Simulation summary

- ordered Mg0.5Cd0.5Se in P-4m2, #115: ensemble Monte Carlo (on r2SCAN's valleys corrected by HSE06) mean velocity of electrons over their first 50 nm at 100 kV/cm 2.49 10⁷ cm/s, drift velocity of electrons at 100 kV/cm 1.27 10⁷ cm/s
- BaCdSbF in P4/nmm, #129: HSE06 theoretical band gap 0.89 eV
- molybdenum sulfide selenide in R3m, #160: r2SCAN+D4 density 5.85 g/cm³, energy above competing phases 4 meV/atom
- Cr4SiSe8 in F-43m, #216: r2SCAN free path beyond which half of the heat is carried at 300 K by the Boltzmann equation in r2SCAN 139.7 nm, share of the heat-carrying phonons' scattering that is by four-phonon collisions at 300 K by the Boltzmann equation in r2SCAN 3.8 %
- Li3AsO4 in Pmn21: an optimally tuned hybrid with spin-orbit coupling theoretical band gap 8.39 eV
- cerium(IV) silicate in I4_1/amd, #141: r2SCAN lattice thermal conductivity in its best direction at 300 K by the Boltzmann equation in r2SCAN 13.01 W/(m K)
- indium tellurate in P321, #150: Boltzmann equation in r2SCAN share of the lattice thermal conductivity that is tunnelling between modes at 300 K by the Boltzmann equation in r2SCAN 4.70 %, ratio of the best direction's lattice thermal conductivity to the worst's at 300 K by the Boltzmann equation in r2SCAN 1.05, lattice thermal conductivity in its worst direction at 300 K by the Boltzmann equation in r2SCAN 8.16 W/(m K), mean width of the phonons, as a share of their frequency, at 300 K by the Boltzmann equation in r2SCAN 1.16 %, mean lattice thermal conductivity in r2SCAN at 300 K 8.3 W/(m K)
- YCu4Si3 in P4/mmm, #123: linear response in r2SCAN electron-phonon coupling λ in r2SCAN, with any correction for spin-orbit coupling 0.29